Computed values

* BaSrZn2SiSn (P3m1): GGA-PBEsol electronic DOS in a window of about ±0.2 eV centered on the Fermi energy 0.278 states/eV per atom, shear modulus (VRH average) 29.93 GPa, isotropic Young's modulus in the Voigt–Reuss–Hill (VRH) scheme 73.78 GPa, second-order elastic constant C11 100.5 GPa, second-order elastic constant C12 28.07 GPa, second-order elastic constant C13 29.62 GPa
* (10-10)-oriented Cu4AgNi surface (P-3m1), 9.0 Å slab: HSE magnetization M 0.15 μ_B/atom
* BaTeSe (Imm2): rev-vdW-DF2 electronic DOS in a window of about ±0.4 eV centered on the Fermi energy 0.171 states/eV per atom
* Zn3Cd2MgO6 (P31m): SevenNet-0 (machine-learned potential) second-order elastic constant C44 28.61 GPa, Hill-averaged Poisson ratio 0.372, speed of sound (longitudinal, polycrystalline) 5.381 km s⁻¹, aggregate shear-wave velocity V_S 2.430 km s⁻¹, Debye characteristic temperature from elastic data 340.0 K
* La4B2O3N2 (Cm): TPSS (remark: doubtful: it includes the strain energy of another functional's geometry) heat of formation -2.07 eV per atom
* MnTi4Zr (C2/m), tantalum replacing zirconium, 16.7% Ta doping: GGA-PBEsol electronic DOS in a window of about ±0.4 eV centered on the Fermi energy 1.040 states/eV per atom
* (100)-oriented SnIrBaGe surface (P4/nmm), 8.4 Å slab: DFT-LDA (remark: doubtful: it includes the strain energy of another functional's geometry) surface formation energy 0.81 J/m2
* SnAu5 (R32), antimony replacing gold (next to 9 Au and 3 Sn), 1/20 substitution: SG4 (remark: doubtful: it includes the strain energy of another functional's geometry) substitution energy E_sub 0.54 eV